Crystal  System  Functional  Remark  Common logarithm of the net per-site reaction rate in s⁻¹ at 150 °C, competition from other reactions ignored  Common logarithm of the net per-site reaction rate in s⁻¹ at 250 °C, competition from other reactions ignored  Common logarithm of the net per-site reaction rate in s⁻¹ at 350 °C, competition from other reactions ignored
model Ru native oxide: disordered RuO2 overlayer on Ru(0001), 3.8 OH per nm²  reaction Ru(EtCp)2 → C14H17Ru* + H* (by C-H scission; Ru(EtCp)2 = bis(ethylcyclopentadienyl)ruthenium) at a full inhibitor layer of bis(dimethylamino)dimethylsilane (bound by SiMe2(NMe2)2 + H* → SiC4H12N* + C2H7N; 1.9 per nm²), 1.57 nm² cell, gas at 10 Pa  transition-state theory on optB88-vdW//r2SCAN+rVV10  not checked against measurements; an unconfirmed saddle; its electronic state is in doubt; one patch of a glass that a learned potential made; the product can fall back, so it assumes a further step that takes 1 s; with estimated vibrations  -38.1  -33.6  -30.5